Simulation summary

According to DFT-PBE, the (100) surface of SnSi2Ge3 in I-4m2 (6.1 Å film, hydrogen-capped) (remark: doubtful: it includes the strain energy of another functional's geometry) has a γ (relative to bulk and molecular H2) of 0.271 J m⁻². According to DFT (r2SCAN), the ordered Si0.5Ge0.5C(100) surface in P-4m2, tetragonal (film thickness: 11.0 Å, termination: H) has a γ (relative to bulk and molecular H2) of -0.203 J m⁻². At the DFT (r2SCAN) level, the (001) facet of open-framework silicon (Si24) (film thickness: 12.7 Å, termination: H) shows a γ (relative to bulk and molecular H2) of 0.086 J m⁻². According to revPBE, the (001) facet of gray tin (tin) (film thickness: 10.0 Å, termination: H) has a γ (relative to bulk and molecular H2) of 0.558 J m⁻².